[DFT-LDA] Au-Al compound Au2Al, (110)-oriented film, about 8 Å thick, with In for the outermost Al: work function φ = 4.46 eV
[BEEF-vdW] Ti-Ta-W-Mo compound TiTa2W2Mo4 (C2/m, No. 12), (100)-oriented surface, 12.8 Å film: work function φ = 4.46 eV
[DFT (PBEsol)] NiAl5 (P-3m1), (11-20) surface, 7.0 Å film: work function φ = 4.21 eV
[vdW-DF2] Ca-Ni-Al compound CaNiAl (Pbcm, No. 57), (010)-oriented surface, 7.5 Å film: work function φ = 3.43 eV